DFT results

Formula	Space group	Case	Method	Valence band maximum below the vacuum level [eV]
(112̄0)-oriented rhombohedral KBiSeTe surface	R3m, #160	film 4.4 angstroms in thickness	DFT-PBEsol	4.5
Tl2GeF6	Fm-3m	(110) surface, 6.0 Å film	DFT-PBEsol	7.9
(110)-oriented tetragonal Ge₃Si surface	I4̄2d, #122	H-terminated 4.0 Å slab	r²SCAN+D3(BJ)	5.0
(110)-oriented tetragonal Al₂GeSe surface	I4̄2d, #122	film 8.1 angstroms in thickness	DFT (r2SCAN)	5.2
CsSnBi	P63mc	(11-20) surface, 9.2 Å film	vdW-DF-C09	3.2
(110)-oriented monoclinic TlInF₃ surface	C2/m, #12	film 16.7 angstroms in thickness	vdW-DF3-opt1	5.9
CuGeAsSe	R3m	(11-20) surface, 3.9 Å film	BEEF-vdW	5.4
(001)-oriented orthorhombic Rb₂CuCl₂Br₂ surface	Cmce, #64	film 10.7 angstroms in thickness	DFT-PBEsol	5.8
CdSnSCl2	Cmcm	sheet, 1 layer	rVV10	6.3
(112̄0)-oriented rhombohedral Cd₄S₃Te surface	R3m, #160	film 6.3 angstroms in thickness	DFT (r2SCAN)	5.9
(112̄0)-oriented trigonal Ga₃NPSb surface	P3m1, #156	film 7.5 angstroms in thickness	DFT (r2SCAN)	5.0
(101)-oriented tetragonal Ba₃Lu₂O₆ surface	I4/mmm, #139	film 8.4 angstroms in thickness	r²SCAN+rVV10	4.3
(110)-oriented orthorhombic USeTe surface	Pnma, #62	film 3.7 angstroms in thickness	DFT-PBEsol	4.8
La2Pt2SbP	P3m1	(11-20) surface, 6.6 Å film	SOGGA	3.8
AgOF	C2/m	(010) surface, 4.8 Å film	DFT (LDA)	6.0
(112̄0)-oriented rhombohedral Cd₂Zn₂S₃Se surface	R3m, #160	film 8.0 angstroms in thickness	DFT-PBEsol	5.9